Compound & Case & Theory & Remark & Equilibrium trap charge state with EF at Ev of a-InGaZnO₄ [e] & q(EF = E_CBM), a-InGaZnO₄ [e] \\
\hline
Ga_Si close to the interface of the a-SiO₂/a-InGaZnO₄ heterostructure, model no. 2 & 0.6 Å into the amorphous SiO2 from interface 1, at a site bonded to 4 O & HISS & one site in one model; shallow levels aren't counted & 0.00 & -1 \\